Formula & Case & Functional & Remark & Shift of the vacuum level by the adsorbate (relative to the adsorbate-free surface) [eV] \\
\hline
clean AlN(10$\bar{1}$0) & reacted Ta(NMe2)5 (split into C8H24N4Ta (on Al and N) and C2H6N (on Al)), θ = 0.59 nm⁻² & r2SCAN on r2SCAN+rVV10 geometries & other products may be lower & -1.61 \\
Si$_{0.5}$Ge$_{0.5}$(100) with Si–OH and Ge–H on every dimer, alternating sides along the dimer row & intact adsorbed BCl3, θ = 0.82 nm⁻² & r2SCAN on r2SCAN+rVV10 geometries & one random arrangement of the alloy & 0.65 \\
hydroxylated anatase TiO$_{2}$(001) surface (4.7 terminal OH/nm²) & intact adsorbed benzotriazole, θ = 0.78 nm⁻² & r2SCAN on r2SCAN+rVV10 geometries & the real surface's full reconstruction is left out & -0.78 \\
clean GaN(10$\bar{1}$0) & reacted SiH4 (split into SiH3 (on N) and H (on Ga)), θ = 1.01 nm⁻² & r2SCAN on r2SCAN+rVV10 geometries & other products may be lower & -0.11 \\